DFT results

[r2SCAN+U shifted to the HSE06 gap] FeMg2MoO6 (space group P1): refractive index at long wavelengths = 2.40, electronic permittivity = 5.76, refractive index at 589 nm = 2.14, birefringence at long wavelengths = 0.199, birefringence at 589 nm = 0.631, onset of direct absorption at 1 per μm = 1.46 eV
[r2SCAN+rVV10 shifted to the HSE06 gap] CsGeI6Nd (space group P312): refractive index at long wavelengths = 2.09, electronic permittivity = 4.36, refractive index at 589 nm = 2.22, birefringence at long wavelengths = 0.048, birefringence at 589 nm = 0.082, Abbe number = 11
[r2SCAN shifted to the HSE06 gap] Sr2HCl2F (space group P-4m2): refractive index at long wavelengths = 1.74, electronic permittivity = 3.04, refractive index at 589 nm = 1.77, birefringence at long wavelengths = 0.002, birefringence at 589 nm = 0.001, Abbe number = 45
[r2SCAN+rVV10 shifted to the HSE06 gap] NH4Ga(NH3)F4 (space group C2/m): refractive index at long wavelengths = 1.48, electronic permittivity = 2.19, refractive index at 589 nm = 1.49, birefringence at long wavelengths = 0.005, birefringence at 589 nm = 0.006, Abbe number = 93
[r2SCAN shifted to the HSE06 gap] Na2SmSbS4 (space group P2/m): refractive index at long wavelengths = 2.65, electronic permittivity = 7.04, refractive index at 589 nm = 2.96, birefringence at long wavelengths = 0.254, birefringence at 589 nm = 0.405, onset of direct absorption at 1 per μm = 2.37 eV
[r2SCAN shifted to the HSE06 gap] ordered Na0.5Li1.5Si3 (space group Pnma): refractive index at long wavelengths = 3.72, electronic permittivity = 13.8, refractive index at 589 nm = 4.73, birefringence at long wavelengths = 0.185, birefringence at 589 nm = 0.323, onset of direct absorption at 1 per μm = 1.38 eV
[r2SCAN+rVV10 shifted to the HSE06 gap] HoRb3Tb2Te6 (space group C2/m): refractive index at long wavelengths = 2.47, electronic permittivity = 6.11, refractive index at 589 nm = 2.76, birefringence at long wavelengths = 0.153, birefringence at 589 nm = 0.274, onset of direct absorption at 1 per μm = 2.89 eV
[r2SCAN+rVV10 shifted to the HSE06 gap] Bi2S2Te (space group R3m): refractive index at long wavelengths = 3.97, electronic permittivity = 15.7, refractive index at 589 nm = 5.12, birefringence at long wavelengths = 0.305, birefringence at 589 nm = 0.655, onset of direct absorption at 1 per μm = 1.30 eV
[r2SCAN shifted to the HSE06 gap] GdKO12P4 (space group C2/c): refractive index at long wavelengths = 1.58, electronic permittivity = 2.49, refractive index at 589 nm = 1.59, birefringence at long wavelengths = 0.025, birefringence at 589 nm = 0.026, Abbe number = 94
[r2SCAN+rVV10 shifted to the HSE06 gap] TlGdSe4 (space group P4/nbm): refractive index at long wavelengths = 2.90, electronic permittivity = 8.43, refractive index at 589 nm = 3.34, birefringence at long wavelengths = 0.369, birefringence at 589 nm = 0.466, onset of direct absorption at 1 per μm = 2.21 eV
[r2SCAN+rVV10 shifted to the HSE06 gap] At2Cs4O (space group I4/mmm): refractive index at long wavelengths = 1.79, electronic permittivity = 3.20, refractive index at 589 nm = 1.84, birefringence at long wavelengths = 0.052, birefringence at 589 nm = 0.088, onset of direct absorption at 1 per μm = 3.41 eV
[r2SCAN+rVV10 shifted to the HSE06 gap] K2LiTbCl6 (space group P21/c): refractive index at long wavelengths = 1.68, electronic permittivity = 2.84, refractive index at 589 nm = 1.71, birefringence at long wavelengths = 0.003, birefringence at 589 nm = 0.004, Abbe number = 44
[r2SCAN shifted to the HSE06 gap] BrMg2P (space group R-3m): refractive index at long wavelengths = 2.41, electronic permittivity = 5.79, refractive index at 589 nm = 2.58, birefringence at long wavelengths = 0.059, birefringence at 589 nm = 0.097, onset of direct absorption at 1 per μm = 2.73 eV
[r2SCAN shifted to the HSE06 gap] Li2Be2S3 (space group C2/c): refractive index at long wavelengths = 2.14, electronic permittivity = 4.58, refractive index at 589 nm = 2.20, birefringence at long wavelengths = 0.016, birefringence at 589 nm = 0.018, Abbe number = 29
[r2SCAN+U shifted to the HSE06 gap] FFeO3Se (space group P21/c): refractive index at long wavelengths = 1.95, electronic permittivity = 3.80, refractive index at 589 nm = 2.02, birefringence at long wavelengths = 0.173, birefringence at 589 nm = 0.202, Abbe number = 18
[r2SCAN+U shifted to the HSE06 gap] FeTaO4 (iron(III) tantalate) (space group Cmmm): refractive index at long wavelengths = 2.26, electronic permittivity = 5.12, refractive index at 589 nm = 2.36, birefringence at long wavelengths = 0.204, birefringence at 589 nm = 0.227, Abbe number = 17